Formula	Symmetry	Functional	zz component of the Cs electric-field-gradient tensor in its principal axis system [×10²¹ V/m²]	ηQ(Cs)	Absolute value of the nuclear quadrupole coupling constant of cesium [MHz]	Frequency of the uppermost Cs NQR line [MHz]	zz component of the Rb electric-field-gradient tensor in its principal axis system [×10²¹ V/m²]	ηQ(Rb)
CsRb3Hg4Br12	R32	r2SCAN+rVV10	-0.04	0.00	0.0034	0.0007	-1.06	0.68